Computed values

Experiment gives BaO (phase not stated) an electron mass of 0.59 m_e (600 K, Hall mobility).
Task: estimate the r2SCAN+rVV10 result for tetragonal BaO (space group P4/nmm, tetragonal).
Answer: me* 0.69 m_0

Task: estimate the GGA-PBEsol result for trigonal Zn6SSe5 (space group P3m1, trigonal).
Answer: me* 0.11 m_0

Task: estimate the GGA-PBE result for tetragonal ordered GaP0.8As0.2 (space group I-4m2, tetragonal).
Answer: me* 0.08 m_0

Task: estimate the rev-vdW-DF2 result for rhombohedral Cs4ZrSnI12 (space group R-3m, rhombohedral) (under biaxial strain of +2.25% in the (11-20) plane, other dimensions fixed).
Answer: me* 0.51 m_0

Q: What does GGA-PBE give for monoclinic Sc3Ga2AlN6 (space group Cm, monoclinic)?
A: The me* is 0.32 m_0.

Q: What does GGA-PBE give for orthorhombic ordered Hf0.5Zr0.25Ti0.25O2 (space group Pmm2, orthorhombic) (P = 10 GPa) (remark: doubtful: the differences between the cells may be largely numerical noise or rounding)?
A: The me* is 1.28 m_0.

Task: estimate the PBE+D3(BJ) result for GeSiO4 (space group C2).
Answer: me* 0.59 m_0

Q: What does GGA-PBE give for orthorhombic Na2ZnSi2O6 (space group Fdd2, orthorhombic) (+2.25% axial strain in the [010] direction) (remark: doubtful: the differences between the cells may be largely numerical noise or rounding)?
A: The me* is 0.47 m_0.